Simulation summary

compound, space group, method, remark, result
monoclinic InCsP, "C2/m, #12", r²SCAN+rVV10, -, energy above hull 0.0 meV/atom; cohesive energy 2.86 eV/atom; density 4.72 g/cm³
triclinic Au4Ag5Mg, "P-1, #2", r2SCAN meta-GGA, -, mean Bader basin volume (Mg) 5.8 Å³; mean Bader basin volume (Ag) 16.9 Å³; mean Bader basin volume (Au) 20.8 Å³
Y3BiSe2, P-3m1, r²SCAN+rVV10, -, nearest neighbours (Y–Se) 2.90 Å; nearest neighbours (Y–Bi) 3.08 Å
monoclinic Fe4Be3Si3O12Se, "P2, #3", r²SCAN+U, -, mean field temperature 38 K; Curie Weiss temperature -61 K; magnon bandwidth 2.6 meV; fastest magnon speed 0.49 km/s
orthorhombic Sc4LaSe6, "Cmcm, #63", r2SCAN meta-GGA, -, states at the Fermi level 0.41 per eV per atom
orthorhombic Ac2NaCsO4, "Cmcm, #63", r2SCAN meta-GGA, -, energy above hull 37 meV/atom; cohesive energy 5.25 eV/atom; density 6.81 g/cm³; formation energy with spin-orbit coupling -2.727 eV/atom
trigonal Ru3ZrHf2, "P-3m1, #164", r2SCAN meta-GGA, -, wavelength (dip in reflectance) 440 nm; reflectance (dip in reflectance) 46 %
monoclinic Mn4(C2O4)(PO4)2·2H2O, "P21/c, #14", r²SCAN+U+rVV10, -, mean Bader basin volume (Mn) 10.5 Å³; mean Bader basin volume (H) 1.8 Å³; mean Bader basin volume (C) 5.2 Å³; mean Bader basin volume (P) 2.8 Å³; mean Bader basin volume (O) 15.4 Å³
hexagonal Ga4Ni6La, "P-6m2, #187", r2SCAN meta-GGA, -, "electrons per atom (filled shells, La 5d) 2.4; band centre from the Fermi level (filled shells, La 5d) -2.80 eV; electrons per atom (filled shells, La 4f) 0.2; band centre from the Fermi level (filled shells, La 4f) -1.80 eV; electrons per atom (filled shells, Ni 3d) 8.9; band centre from the Fermi level (filled shells, Ni 3d) -1.87 eV"
triclinic C17H12Cl2FeO, "P-1, #2", r²SCAN with spin–orbit coupling, -, valence spin splitting 0.00 meV; valence spin splitting coefficient α 0.00 eV Å; conduction spin splitting 0.00 meV; conduction spin splitting coefficient α 0.00 eV Å
tetragonal Al2Cu2Ni2TiHf, "P-4m2, #115", r2SCAN meta-GGA, -, "electrons per atom (filled shells, Cu 3d) 9.7; band centre from the Fermi level (filled shells, Cu 3d) -3.73 eV; electrons per atom (filled shells, Al 3p) 2.7; band centre from the Fermi level (filled shells, Al 3p) -3.35 eV"
tetragonal CrFeN2, "I-42d, #122", r2SCAN meta-GGA, -, colour CIELAB (L*) 70; colour CIELAB (a*) -1; colour CIELAB (b*) 1; colour CIELAB (C*) 1
PdCrO4, I41md, r2SCAN meta-GGA, -, mean Bader charge (Pd) 1.61 e; mean Bader charge (Cr) 2.09 e; mean Bader charge (O) -0.92 e
monoclinic Er2LaK3Se6, "C2/m, #12", HSE06 hybrid DFT, 4f levels left out, theoretical band gap 2.83 eV
tetragonal IrMg2Si2, "P4/mbm, #127", r2SCAN meta-GGA, -, absorption of a small sphere in water (400 to 700 nm) 12 μm²/μm³; absorption of a small sphere in water (700 to 1350 nm) 6.3 μm²/μm³
Rb2Pu2Br7, Cmmm, r²SCAN+U, -, site moments (Pu) 5.26 μB